First-principles data

amorphous InGaZnO$_4$ (a-InGaZnO$_4$), O atom (bonded to 2 In and 1 Zn; 3.60 Å from the defect) at interstitial H (charge -1; as a hydroxyl; nearest metals Zn at 2.2 Å, Zn at 2.4 Å, In at 2.8 Å, Ga at 2.9 Å and Zn at 3.1 Å) by LAK on r²SCAN geometries (remark: such values missed their lab check; a learned potential made the glass; metals trap two of the electrons, and in HSE06 such forms are almost never as stable as charge +1; includes a lasting rearrangement of the glass) -> ¹⁷O C_Q 3.97 MHz
hydroxylated α-cristobalite SiO$_2$(101) with 4.9 single silanols per nm², reaction O-Hf(C5H5)(NMe2)2* + MeOH → O-Hf(C5H5)(NMe2)(OMe)* + HNMe2 (co-reactant's ligand exchange; following O-H* + HfCp(NMe2)3 → O-Hf(C5H5)(NMe2)2* + HNMe2; the grafted Hf is bonded to one O of the surface), lateral cell area of 1.63 nm² by r²SCAN+rVV10 (remark: this method missed its lab check on barriers; a higher saddle may lie on the way; a lower path may exist; the saddle covers only part of the step) -> activation energy with respect to the adsorbed reactant 0.54 eV, transition-state energy relative to the separated reactants -0.30 eV, E$_a$,rev (from adsorbed products) 0.48 eV
reaction RuCp2* + H* → Ru(Cp)* + CpH* on Ru(0001) precovered with 10.1 H per nm², lateral cell area: 1.59 nm² by harmonic transition-state theory on RPBE//rev-vdW-DF2 (remark: the search may have missed a lower arrangement of the layer; the path may rise further; only an estimate, as no saddle converged; may be too fast, as any rise to the separated fragments isn't counted) -> common logarithm of the rate constant of the forward reaction in s⁻¹ per site, at 200 °C and unit coverages -4.0, common logarithm of the rate constant of the forward reaction in s⁻¹ per site, at 300 °C and unit coverages -1.0, common logarithm of the rate constant of the forward reaction in s⁻¹ per site, at 400 °C and unit coverages 1.2
HfO$_2$ (hafnia) in P2$_1$/c, baddeleyite cell with a < b < c and monoclinic angle 100°, strained equibiaxially in tension in (001), out-of-plane dimension free to relax by r2SCAN -> bond distance r_Hf–O (bond with the largest elongation, ε$_{biaxial}$ = 0%) 2.231 Å, bond distance r_Hf–O (bond with the largest elongation, ε$_{biaxial}$ = 0.8%) 2.245 Å, bond distance r_Hf–O (bond with the largest elongation, ε$_{biaxial}$ = 2%) 2.268 Å, bond distance r_Hf–O (bond with the largest elongation, ε$_{biaxial}$ = 4%) 2.319 Å, bond distance r_Hf–O (bond with the largest elongation, ε$_{biaxial}$ = 5%) 2.376 Å, bond distance r_Hf–O (bond with the largest elongation, ε$_{biaxial}$ = 5.5%) 2.403 Å
Si(100)-(2×1), with one H on each dimer atom, carrying the product of MoO2Br2 → MoOBr2(H)* + O* (with what it took from the surface in brackets), reaction MoHOBr2* + H2 → MoH2Br2(OH)*, A = 1.18 nm², P = 10 Pa by transition-state theory on HSE06-D3(BJ)//r²SCAN+rVV10 (remark: not checked against measurements; a higher saddle may lie on the way; with estimated vibrations) -> lg(k/s⁻¹) for the reaction starting from the adsorbed state, 250 °C -4.6
amorphous Al$_2$O$_3$ with 7.2×10¹⁴ OH/cm², reaction CF3C2H4SH → C3H4F3S* + H* (by S-H scission), slab cell with a surface area of 1.11 nm² by optB88-vdW//r²SCAN+rVV10 (remark: not checked against measurements; one patch of a glass that a learned potential made; the slab has a lower form) -> reaction energy with the products still adsorbed, referenced to the separated reactants -0.73 eV
the gas-phase reaction SnMe3(OtBu) → SnMe3(OH) + Me2C=CH2 by ωB97M(2)//PBE0-D3(BJ) (remark: not checked against measurements) -> one-step enthalpy of the transition state relative to the reactants at 298 K 249.4 kJ mol⁻¹
1,2,4-triazole adsorbed on Mo(110), with half a layer of O in threefold hollows (2×1), molecular adsorbate, areal density 0.89 nm⁻² by r²SCAN+rVV10 -> deformation energy of the surface 0.26 eV, adsorbate strain energy (distortion/interaction analysis) 0.05 eV, interaction energy of the deformed adsorbate and surface -1.69 eV, nonlocal dispersion contribution to the adsorption energy -0.37 eV